First-principles data

We ran ωB97X-D3(BJ) on gaseous MoHCl(CO)5 and found that its dipole moment μ is 2.88 D. When gaseous MoBr2 (name: molybdenum dibromide) is calculated with ωB97M-V without VV10//ωB97X-D3(BJ), the μ is 2.74 D. We ran scalar-relativistic r²SCAN on the isolated neutral Si–Pb diatomic system (lowest electronic state found, positive if the Pb end is positive) and found that its permanent dipole moment (PDM) at R = 1.2 Å is 0.40 D, its permanent dipole moment (PDM) at R = 1.3 Å is 0.48 D, its permanent dipole moment (PDM) at R = 1.4 Å is 0.57 D, its permanent dipole moment (PDM) at R = 1.5 Å is 0.65 D, its permanent dipole moment (PDM) at R = 1.6 Å is 0.73 D and its permanent dipole moment (PDM) at R = 1.8 Å is 0.86 D. When gaseous AlH3(PMe3) is calculated with PBE0-D3(BJ), the electric dipole moment is 5.96 D, the energy of the highest-lying occupied molecular orbital is -7.36 eV, the calculated ΔE_HOMO-LUMO is 6.85 eV, the zero-point vibrational energy is 351.5 kJ/mol, the standard-state entropy at 298 K is 390 J/(mol K) and the harmonic IR peak position of the most intense band is 708 cm-1. When the isolated neutral Se–Lu diatomic system (lowest electronic state found, positive if the Lu end is positive) is calculated with scalar-relativistic r²SCAN, the permanent dipole moment (PDM) at R = 0.8 Å is 2.44 D, the permanent dipole moment (PDM) at R = 0.9 Å is -0.32 D, the permanent dipole moment (PDM) at R = 1 Å is 0.26 D, the permanent dipole moment (PDM) at R = 1.1 Å is 0.59 D, the permanent dipole moment (PDM) at R = 1.2 Å is -1.40 D and the permanent dipole moment (PDM) at R = 1.3 Å is -1.50 D. We ran scalar-relativistic r²SCAN on the isolated neutral F–Ne diatomic system (lowest electronic state found, positive if the Ne end is positive) and found that its permanent dipole moment (PDM) at R = 1.3 Å is 1.55 D, its permanent dipole moment (PDM) at R = 1.4 Å is 1.33 D, its permanent dipole moment (PDM) at R = 1.5 Å is 1.12 D, its permanent dipole moment (PDM) at R = 1.6 Å is 0.92 D, its permanent dipole moment (PDM) at R = 1.8 Å is 0.59 D and its permanent dipole moment (PDM) at R = 2 Å is 0.35 D. When the isolated neutral Li–Te diatomic system (lowest electronic state found, positive if the Te end is positive) is calculated with scalar-relativistic r²SCAN, the permanent dipole moment (PDM) at R = 1.4 Å is -2.89 D, the permanent dipole moment (PDM) at R = 1.5 Å is -3.22 D, the permanent dipole moment (PDM) at R = 1.6 Å is -3.52 D, the permanent dipole moment (PDM) at R = 1.8 Å is -4.19 D and the permanent dipole moment (PDM) at R = 2 Å is -5.63 D. When gaseous Mg(NH2)(OtBu) (name: amido(tert-butoxo)magnesium) is calculated with ωB97M-V without VV10//ωB97X-D3(BJ), the μ is 0.47 D. We ran rev-vdW-DF2 on gaseous AlC4H12N, the monomer of Al2(NEt2)2H4 (from the crystal with space group P21/c, 2 formula units per primitive cell) and found that its dipole moment μ is 1.25 D and its lowest harmonic frequency is 44 cm-1. When gaseous P2H4 (name: diphosphane) is calculated with ωB97M-V without VV10//ωB97X-D3(BJ), the μ is 0.90 D and the average static electronic dipole polarizability is 8.59 Å³. When gaseous SrMe2 (name: dimethylstrontium) is calculated with ωB97M-V without VV10//ωB97X-D3(BJ), the μ is 6.32 D. When an isolated pair of neutral Ti and Bi atoms (lowest electronic state found, positive if the Bi end is positive) is calculated with scalar-relativistic r²SCAN, the permanent dipole moment (PDM) at R = 2.2 Å is -4.31 D and the permanent dipole moment (PDM) at R = 2.4 Å is -4.66 D. We ran ωB97M-V without VV10//ωB97X-D3(BJ) on gaseous InCpCl2 (name: dichloro(cyclopentadienyl)indium) and found that its μ is 2.98 D. When gaseous Zn(C2H5)F is calculated with PBE0-D3(BJ), the dipole moment μ is 3.00 D, the highest occupied molecular orbital (HOMO) level is -8.14 eV, the calculated E_LUMO − E_HOMO is 7.43 eV, the ZPE is 175.4 kJ/mol and the S_m° (T = 298 K) is 320 J/(mol K). When gaseous RhH2F (name: fluorodihydridorhodium) is calculated with ωB97M-V without VV10//ωB97X-D3(BJ) (remark: a species has a lower, rearranged form), the μ is 3.84 D. We ran PBE0-D3(BJ) on gaseous GeCl3(acac) (acac: acetylacetonato) and found that its electric dipole moment is 7.26 D, its energy of the highest-lying occupied molecular orbital is -7.91 eV, its calculated ΔE_HOMO-LUMO is 5.46 eV, its zero-point vibrational energy is 309.0 kJ/mol, its standard-state entropy at 298 K is 500 J/(mol K) and its harmonic IR peak position of the most intense band is 1587 cm-1. We ran ωB97M-V without VV10//ωB97X-D3(BJ) on gaseous SnCl2(OH2) (name: aquadichlorotin) and found that its μ is 2.73 D. We ran scalar-relativistic r²SCAN on the isolated neutral Y–W diatomic system (lowest electronic state found, positive if the W end is positive) and found that its permanent dipole moment (PDM) at R = 1.4 Å is -0.61 D, its permanent dipole moment (PDM) at R = 1.5 Å is -1.01 D, its permanent dipole moment (PDM) at R = 1.6 Å is -1.50 D, its permanent dipole moment (PDM) at R = 1.8 Å is -4.32 D, its permanent dipole moment (PDM) at R = 2 Å is -4.19 D and its permanent dipole moment (PDM) at R = 2.2 Å is -3.46 D. When gaseous Sn(OAc)2 (name: bis(acetato)tin) is calculated with ωB97M-V without VV10//ωB97X-D3(BJ), the μ is 0.93 D. When the isolated neutral Be–Au diatomic system (lowest electronic state found, positive if the Au end is positive) is calculated with scalar-relativistic r²SCAN, the permanent dipole moment (PDM) at R = 1 Å is -0.11 D, the permanent dipole moment (PDM) at R = 1.1 Å is 0.34 D, the permanent dipole moment (PDM) at R = 1.2 Å is 0.59 D, the permanent dipole moment (PDM) at R = 1.3 Å is 0.71 D, the permanent dipole moment (PDM) at R = 1.4 Å is 0.75 D and the permanent dipole moment (PDM) at R = 1.5 Å is 0.73 D. When gaseous Ir(MeCp) is calculated with ωB97X-D3(BJ), the dipole moment μ is 0.50 D. When gaseous Ga(tBu)Cl2 is calculated with PBE0-D3(BJ), the electric dipole moment is 3.36 D, the energy of the highest-lying occupied molecular orbital is -7.89 eV, the calculated ΔE_HOMO-LUMO is 6.72 eV, the zero-point vibrational energy is 324.3 kJ/mol, the standard-state entropy at 298 K is 429 J/(mol K) and the harmonic IR peak position of the most intense band is 422 cm-1. We ran ωB97M-V without VV10//ωB97X-D3(BJ) on gaseous IrF(CO)3 (name: tricarbonylfluoroiridium) and found that its μ is 2.31 D. We ran PBE0-D3(BJ) on gaseous La(nPr)3 and found that its electric dipole moment is 1.51 D, its energy of the highest-lying occupied molecular orbital is -5.48 eV, its calculated ΔE_HOMO-LUMO is 4.70 eV, its zero-point vibrational energy is 714.2 kJ/mol, its standard-state entropy at 298 K is 530 J/(mol K) and its harmonic IR peak position of the most intense band is 2620 cm-1.